[DFT-PBE] IrIn2 [Fddd], (010) surface plane, 7.5 Å film: mean nearest-neighbour distance = 2.716 angstrom, z_max − z_min of the slab's atomic positions = 6.980 angstrom, closest atom–atom distance = 2.649 angstrom
[DFT-PBE] HfOs2 [P63/mmc], (10-10) surface, 13.5 Å film: mean nearest-neighbour distance = 2.660 angstrom, z_max − z_min of the slab's atomic positions = 12.10 angstrom, closest atom–atom distance = 2.401 angstrom